Computed values

## cubic O2 Pd1 in No. 205, (210)-oriented surface
r2SCAN+rVV10 results
electron work function: 6.65 eV

## tetragonal B4 Pr1 Re4 in No. 86, (310)-oriented surface
r²SCAN results
electron work function: 4.18 eV

## orthorhombic S1 Sc2 Si1 in No. 63, (010)-oriented surface
r²SCAN results
electron work function: 3.25 eV

## orthorhombic Al1 Ir1 Ta1 in No. 63, (101)-oriented surface
r²SCAN results
electron work function: 4.65 eV

## monoclinic C3 N2 Nb1 Ti4 in No. 12, (101)-oriented surface
r²SCAN results
electron work function: 3.33 eV

## orthorhombic C1 Ta3 in No. 71, (010)-oriented surface
r2SCAN+rVV10 results
electron work function: 4.66 eV

## RaPb in Cmcm, (010) surface
r²SCAN results
electron work function: 1.95 eV

## cubic Fe2 Ga1 Mn1 in No. 225, (311)-oriented surface
r²SCAN results
electron work function: 3.93 eV